DFT results

1. ZnNi2O4 in Fd-3m, spins ferromagnetic: revPBE (remark: doubtful: it includes the strain energy of another functional's geometry) formation energy per atom -0.91 eV atom⁻¹
2. Se5S in P1, -1% uniaxial strain along [001]: GLLB-SC calculated minimum direct energy gap 1.983 eV
3. VWO5 in Pmm2, +3% biaxial strain in the (001) plane: DFT-PBE distance from V to its farthest first-shell neighbor 1.800 Å, ε$_⊥$ (normal to the (001) plane) -0.717 %
4. CuRh in Cmmm, no. 65, at 3 GPa: DFT-PBE electronic DOS in a window of about ±0.2 eV centered on the Fermi energy 1.278 states/eV per atom, average Fermi velocity 3.437 10⁵ m/s